Simulation summary

## V_SiH_2 complex near the SiO2/Si0.75Ge0.25(001) interface with the Si0.75Ge0.25 strained to Si, 3.5 Å deep in Si0.75Ge0.25, measured from interface 1
hybrid DFT (HSE06) results
remark: one site in one model; a nearby site is lower; a lower state of another sort isn't counted; includes a wider rearrangement of the stack; not checked against measurements
binding energy (positive if bound) relative to 2 separate atoms of interstitial H 8.3 Å into the Si0.75Ge0.25 (Fermi level at the VBM of Si0.75Ge0.25): 3.81 eV
binding energy (positive if bound) relative to 2 separate atoms of interstitial H 8.3 Å into the Si0.75Ge0.25 (Fermi level at mid-gap of Si0.75Ge0.25): 4.69 eV